Computed values

r2SCAN meta-GGA gives CaLaY14 (space group Amm2, orthorhombic) an electron count per formula unit in the interstitial region of 0.64.
r2SCAN meta-GGA gives Rb2Au3 (space group Immm) a bare intraband plasma frequency ħω_p of 4.03 eV, a smallest eigenvalue of the unscreened plasma frequency tensor of 2.12 eV, a lowest-energy plasmon of 6.54 eV, an opaque-surface solar absorptance α_sol of 57 %, a T_vis of a 10 nm film of 43 % and a hyperbolic spectral bandwidth Δ(ħω) of 0.11 eV.